Calculated properties

TaNiIr2 [Cmcm] / r2SCAN meta-GGA / total magnetic moment per atom: 0.16 Bohr magnetons per atom
Na2Ti2Bi2O [I4/mmm, #139] / r2SCAN meta-GGA / calculated density: 6.40 g/cm³ / energy relative to competing phases: -15 meV per atom / cohesive energy: 3.81 eV atom⁻¹ / electronic density of states at the Fermi level N(EF): 0.25 per eV per atom
Mn2F5 [C2/c, #15] / r2SCAN+rVV10 / average volume per atom: 13.0 Å³ per atom
Y2Fe3Rh [R-3m] / r2SCAN meta-GGA / largest site-resolved magnetic moment: 2.84 μ_B / volume magnetization μ0M: 0.76 T / magnitude of the spin polarization at the Fermi level: 46 % / energy by which FM order is favored over the best competing order: 91.8 meV per magnetic atom
Cs2AuICl6 [P21/c, #14] / r2SCAN+rVV10 / calculated density: 3.94 g/cm³ / cohesive energy: 2.74 eV atom⁻¹
MgBeC [P63/mmc, #194] / DD-RSH-CAM / calculated E_gap: 1.15 eV
LiCrF4 [P21/c, #14] / DFT (PBE) / largest site-resolved magnetic moment: 2.34 μ_B / volume magnetization μ0M: 0.52 T / energy by which FM order is favored over the best competing order: 0.0 meV per magnetic atom
CaZrCoSi [P4/nmm, #129] / r2SCAN meta-GGA / average volume per atom: 22.0 Å³ per atom